Formula  Space group  Case  Functional  Result
Ge₃Te₄  No. 166  spin-orbit: if heavy  Eliashberg theory (on r2SCAN's linear response, with PBEsol's spin-orbit correction)  T_c (iso. Eliashberg, r2SCAN, incl. any SOC correction) 5.1 K; T_c (anisotropic Eliashberg, r2SCAN, any SOC correction included) 5.4 K; λ_ep 1.03; logarithmic average phonon frequency ω_log 7.1 meV; linear specific heat coefficient γ_el (r2SCAN, incl. any SOC correction) 20.96 mJ/(mol K²); clean-limit λ_L (r2SCAN, SOC-corrected where applicable) 74 nm
NbBe2C2  P-3m1  (0001) surface  r²SCAN  work function φ 3.81 eV
Lu4V3IrB16  Pm  -  HSE06  theoretical energy band gap 0.00 eV
NiB12  R-3m  -  r²SCAN  incompressibility 198 GPa